Compound  Symmetry  Case  Method  Remark  Result
amorphous TiO₂ with 4.1 OH/nm²  -  reaction Ti(NMe2)4 → Ti(NMe2)3* + NMe2* (Ti(NMe2)4 = tetrakis(dimethylamido)titanium), 1.46 nm² periodic slab, gas held at 10 Pa  transition-state theory on rev-vdW-DF2//r2SCAN+rVV10  this method missed its lab check on sticking probabilities; a higher saddle may lie on the way; one patch of a glass that a learned potential made; the product can fall back, so it assumes a further step that takes 1 s; with estimated vibrations  log10(net TOF / s⁻¹) at 150 °C, without competing reactions -2.5; log10(net TOF / s⁻¹) at 250 °C, without competing reactions -5.9; log10(net TOF / s⁻¹) at 350 °C, without competing reactions -8.2; log10(net TOF / s⁻¹) at 450 °C, without competing reactions -9.9
one Li atom on free-standing monolayer 1H-MoS2 with one S vacancy in the upper face  -  -  rev-vdW-DF2 on r2SCAN+rVV10 geometries  not checked against measurements; assumes that the spin changes freely  activation energy for passing through the sheet from above, starting from the landing site 5.05 eV; activation energy for passing through the sheet from below, starting from the landing site 4.95 eV
La-substituted Al₀.₈₃Sc₀.₁₇N in the zinc blende structure, with a La cation site fraction of 8.33%  -  fully relaxed Al₃₆Sc₈La₄N₄₈ supercell, one special quasi-random structure  DFT (PBEsol)  not checked against measurements  a-axis lattice constant 4.546 Å
wurtzite GaN with Lu on 33.3% of the cation sites  -  stress-free, one quasi-random Ga32Lu16N48 cell, single domain  hybrid DFT (HSE06)  not checked against measurements  piezoelectric modulus e33 1.72 C/m²; piezoelectric modulus e31 -0.56 C/m²; piezoelectric modulus e15 -0.28 C/m²; effective piezoelectric stress coefficient e31,f of a clamped film -1.47 C/m²
reaction WF* + H* → W* + HF* on W(110)  -  -  rev-vdW-DF2  this method missed its lab check; probably too high; only an estimate, as no saddle converged  activation energy relative to the separately adsorbed reactants 2.37 eV
4H-SiC  P63mc  B on C's site next to a vacancy of C, 4H polytype, charge 0, spin 1/2, on the quasi-cubic site of C and the quasi-cubic site of C, about C1 symmetry, nucleus: C with 4 Si at 1.87 to 1.88 Å, 4.87 Å from the atom with the most spin  DD-PBE0 on HSE06 geometries  -  ¹³C Fermi contact term a 20.8 MHz; anisotropic ¹³C HFC A_aniso (A∥ = A_iso + 2A_aniso) 3.48 MHz; spin density integrated over the atom's Voronoi cell 0.037 electrons
Mo(CO)₅···CH₃OH precursor complex on the gas-phase oxidative-addition pathway to MoH(CH₃O)(CO)₅  -  spin singlet  ωB97X-D3(BJ)  -  d(O–H) for the bond broken by the reaction 0.96 Å; MBO(O–H) for the bond broken during the reaction 0.95; distance between the Mo and O atoms that become bonded in the reaction 2.33 Å; Mo-O Mayer bond order (bond formed by the reaction) 0.21; distance between the Mo and H atoms that become bonded in the reaction 2.84 Å; Mo-H Mayer bond order (bond formed by the reaction) 0.00
the reaction cyclo[CCCH(O)CHCHCH]* → CHCHCHCCCHO* on Ir(211)  -  -  harmonic transition-state theory on RPBE//rev-vdW-DF2  -  log10 of the rate constant of the forward reaction in s⁻¹ at 200 °C 5.0; log10 of the rate constant of the forward reaction in s⁻¹ at 300 °C 6.5; log10 of the rate constant of the forward reaction in s⁻¹ at 400 °C 7.5; common logarithm of the rate constant of the back reaction in s⁻¹ at 300 °C -0.3